Computed values

gas-phase reaction Si(CH3)3(N(CH3)2) + SiH(OSiH3)3 → SiH(CH3)3 + Si(OSiH3)3(N(CH3)2), second reactant: a molecular model of a hydride; surface modeled: silica by ωB97X-D3(BJ) → activation entropy ΔS‡ at 298 K and 1 bar for the singlet pathway from isolated reactants -239.9 J/(mol K), zero-point energy of the singlet transition state relative to the separated reactants 11.0 kJ/mol
hydroxyl-covered monoclinic ZrO2(-111) with a bridging OH density of 4.5 × 10¹⁴ cm⁻², C atom (bonded to 3 H and Si; one of 2 alike) of intact adsorbed SiMe2(NMe2)2, areal coverage of 0.75 per square nanometer by r2SCAN on r2SCAN+rVV10 geometries (remark: a bond of the surface opens) → C Bader charge (ground state) -0.69 e, Bader charge of C with the core hole (hole charge included) -1.39 e, Bader electron gain ΔN of the adsorbate in response to core ionization (overestimates the transferred charge) 0.12, CLS_max − CLS_min for C 1s over like atoms (initial state) 0.09 eV
clean (111) facet of Cu, reaction Ru(tmm)(CO)3 → Ru(tmm)(CO)2* + CO* (Ru(tmm)(CO)3 = tricarbonyl(trimethylenemethane)ruthenium) at a full inhibitor layer of butylphosphonic acid (bound by BuPO3H2 → PC4H10O3* + ½ H2; 5.4 per nm²), lateral cell area 1.48 nm², under 10 Pa of gas by transition-state theory on optB88-vdW//r2SCAN+rVV10 (remark: not checked against measurements; a higher saddle may lie on the way; a product has no bond to the surface, and might desorb; a surface atom is drawn up, over an unknown barrier; an unconfirmed saddle; the inhibitors move aside, over an unknown barrier; the product can fall back, so it assumes a further step that takes 1 s; with estimated vibrations) → lg(r_net / s⁻¹) per site, competing pathways excluded, T = 150 °C -36.6, lg(r_net / s⁻¹) per site, competing pathways excluded, T = 250 °C -32.1, lg(r_net / s⁻¹) per site, competing pathways excluded, T = 350 °C -29.1
a-Al2O3 slab with 7.2 surface OH per nm², (ethylcyclopentadienyl)(pyrrolyl)ruthenium adsorbed, lateral cell area 1.11 nm², under 10 Pa of gas by transition-state theory on ωB97M-V//r2SCAN+rVV10 (remark: not checked against measurements; one patch of a glass that a learned potential made; the slab has a lower form) → log10(equilibrium coverage) of the molecularly adsorbed species at 250 °C, as a fraction of sites and with reactions neglected 0.0
F-43m GaAs host with beryllium incorporated at 1.56% of the gallium lattice positions (3.4×10²⁰ cm⁻³), periodically doped with neutral impurities, r2SCAN cell parameters from before doping, excluding SOC by LAK on r2SCAN geometries (remark: not checked against measurements) → distance of EF below the VB edge 0.140 eV, E_CBM − EF 1.558 eV
ZnInGaO4 (space group R3m), Ti on Zn's site by r2SCAN with HSE06 band edges + a polaron self-interaction correction (remark: less sure for a partly filled d or f shell; the host's gap may be too narrow; this method missed its lab check) → double donor level (+2/+1) above Ev 2.91 eV, double donor level (+2/+1) below Ec 0.11 eV
one Sr atom on free-standing monolayer h-BN with a single N vacancy by HSE06+rVV10 on r2SCAN+rVV10 geometries (remark: not checked against measurements) → penetration barrier from above, relative to the landing site 6.28 eV, ΔE‡ for upward passage through the sheet, relative to the landing site on the lower face 6.28 eV
otherwise uncovered (10-10) surface of GaN, reaction CH3* + H* → CH4(g) (recombinative desorption) at two bonded surface atoms (Sc-CH3 and N-H), A = 1.32 nm² per surface cell by transition-state theory on rev-vdW-DF2//r2SCAN+rVV10 (remark: r2SCAN+rVV10 missed its lab check on barriers) → log10 of the rate constant in s⁻¹ at 700 °C 8.1, log10 of the rate constant in s⁻¹ at 900 °C 8.8, log10 of the rate constant in s⁻¹ at 1100 °C 9.3
amorphous In-Ga oxide (In:Ga = 1:5), nearest metal to an H on metal at interstitial H (charge -1) by r2SCAN meta-GGA (remark: such values missed their lab check; a learned potential made the glass; some sites include a lasting rearrangement of the glass; most sites probably have a lower form) → mean absolute ⁷¹Ga quadrupolar coupling constant C_Q over 8 sites where that atom is Ga 23.9 MHz, smallest magnitude of the ⁷¹Ga quadrupole coupling constant C_Q over 8 sites where the metal is Ga 6.3 MHz, maximum absolute ⁷¹Ga quadrupolar coupling constant C_Q among 8 sites where that atom is Ga 34.0 MHz, 1σ dispersion of the absolute quadrupole coupling constant C_Q of gallium-71 over 8 sites occupied by gallium 10.1 MHz
RuAl (space group Pm-3m), relaxed [100] tensile loading at a fixed hydrostatic pressure of 8 GPa, with the pressurized crystal as the stress and strain reference by r2SCAN meta-GGA → tensile Cauchy stress σ at a strain of 1% 2.62 GPa, tensile Cauchy stress σ at a strain of 2.5% 6.32 GPa, tensile Cauchy stress σ at a strain of 5% 12.0 GPa, tensile Cauchy stress σ at a strain of 7.5% 17.0 GPa, tensile Cauchy stress σ at a strain of 10% 21.4 GPa, tensile Cauchy stress σ at a strain of 12.5% 25.3 GPa
Cu3Al (space group Pmmn), stoichiometric crystal, with the a axis shorter than b by r2SCAN + transition-state theory with r2SCAN vibrations (remark: this method missed its lab check on diffusion in compounds; leaves out a mechanism that could be faster; a lower path may exist) → diffusion activation energy Q of Cu along [100] for net transport, not tracer diffusion, at 300 °C 1.92 eV, lg D of Cu parallel to a at 100 °C, mass-transport diffusivity rather than tracer diffusivity, D in cm² s⁻¹ -27.5, lg D of Cu parallel to a at 300 °C, mass-transport diffusivity rather than tracer diffusivity, D in cm² s⁻¹ -18.4, lg D of Cu parallel to a at 400 °C, mass-transport diffusivity rather than tracer diffusivity, D in cm² s⁻¹ -15.9, frequency factor D0 for net Cu transport along a (not the tracer value) 0.03 cm²/s, Va of D_Cu parallel to the a-axis (net-transport diffusivity, not tracer) 0.85 atomic volumes
C2 adsorbed on the Ni/Si-terminated NiSi(111) surface by rev-vdW-DF2 → minimum adsorbate–surface C–Si distance 1.86 Å, minimum adsorbate–surface C–Ni distance 2.06 Å, adsorbate C–C bond length 1.42 Å
the gas-phase dissociative ionization e⁻ + SnFCl2 → SnFCl⁺ + Cl + 2 e⁻ by PBE0-D3(BJ)//ωB97X-D3(BJ) (remark: not checked against measurements) → thermochemical threshold at 0 K 12.12 eV
amorphous SiO2 with 4.1 OH per nm², band of the rock of SiH2 bonded to I and O (mixed with the skeletal bend at SiH2 bonded to I and O; twist of SiH2 bonded to I and O; one mode per cell) at the reacting site after the step O-H* + SiH2I2 → O-SiH2I* + HI, 1.5 nm² cell by DFT (PBEsol) (remark: not checked against measurements; one small patch, and a learned potential made the glass; the product may have lower forms) → infrared band strength per cell for out-of-plane polarisation 2.2 km/mol
L21 Cu2ScAl by r2SCAN + Boltzmann transport (remark: this method missed its lab check) → phonon-limited electron mean free path at 295 K, calculated as ρλ divided by the phonon-limited resistivity 9.34 nm, λe (current-weighted, T = 295 K) 10.4 nm
amorphous Si44N62H26 (a model of SiN:H at 20 at.% H concentration), one H2 molecule by r2SCAN on r2SCAN+rVV10 geometries (remark: not checked against measurements; the glass is a bond-switching model) → ΔE_sol (free gas → lowest-energy site, negative if exothermic, median over 5 cells) 0.04 eV
dissociation of adsorbed CH2CHC into adsorbed CHCHC and H on Co(0001) by RPBE//rev-vdW-DF2 → forward activation barrier from the adsorbed reactant 0.56 eV
organosilicate glass (SiCOH) with one methyl group to three Si (modelled as Si30C10O55H30), reaction Si-CH3 + HCl → Si-Cl + CH4 of one molecule with one Si-CH3 bond, lowest found in a search over such bonds by rev-vdW-DF2 on r2SCAN+rVV10 geometries (remark: the same calculation in r2SCAN+rVV10 missed its lab check on reaction energies; the glass is a bond-switching model) → ΔEr (free gas + empty glass → reacted glass + free gaseous byproduct, < 0 if favorable) -0.95 eV
4H-SiC(0001), with one OH on each top Si atom, band of the bend of OH bonded to Si (3 modes per cell) at the reacting site before the step O-H* + SiMe3(NMe2) → O-SiMe3* + HNMe2, 1.0 nm² cell by r2SCAN+rVV10 (remark: an idealized termination) → lower end of the band's harmonic frequency range 993 cm⁻¹, harmonic wave number of the uppermost mode in the band 1025 cm⁻¹
gaseous ZrCl3I by ωB97X-D3(BJ) → total dipole moment 0.45 D
bare Ru(0001), reaction Ru(chd)(CO)3 → Ru(chd)(CO)2* + CO* (Ru(chd)(CO)3 = tricarbonyl(1,3-cyclohexadiene)ruthenium) at a full inhibitor layer of trimethoxy(propyl)silane (bound by Si(nPr)(OMe)3 → SiC6H15O3* + ½ H2; 1.9 per nm²), 1.57 nm² cell, gas at 10 Pa by transition-state theory on r2SCAN+rVV10 (remark: not checked against measurements; from a constrained structure, not a true saddle; the inhibitors move aside, over an unknown barrier; the rate leaves out the wait in a deeper state, so may be far too fast; the top may be a constrained point on the way into the layer; with estimated vibrations) → lg(r_net / s⁻¹) per site, competing pathways excluded, T = 150 °C -10.4, lg(r_net / s⁻¹) per site, competing pathways excluded, T = 250 °C -8.8, lg(r_net / s⁻¹) per site, competing pathways excluded, T = 350 °C -7.7
wz-AlN with a cation-site La concentration of 8.33%, (0001) thin film under -3% biaxial strain, one quasirandom Al44La4N48 supercell by HSE06 on r2SCAN+rVV10 geometries (remark: this method missed its lab check) → calculated Eg (counting any defect levels) 4.30 eV
the aqueous oxidation of the Ge-Sn bond of GeF3-SnH3 (a cluster model of GeSn) by peracetic acid, 3 further explicit waters, etchant at 1 mol/L, multistep oxidation by LC-ωPBE-D3(BJ)/SMD//B3LYP-D4 (remark: this method missed its lab check; no saddle was found, so a constrained structure stands in for it) → G(TS1) − G(separated reactants) for Sn–O formation at 25 °C 42.0 kJ/mol
intermediate in the aqueous cleavage of the Si-O bond of SiF-O at a corner of the cage Si4O6, whose other corners bear H (a cluster model of SiO2) by OH⁻, 3 further explicit waters, etchant at 1 mol/L, associative path; at this point: adduct by B3LYP-D4/C-PCM → Si(central)–O(leaving) bond length 1.711 Å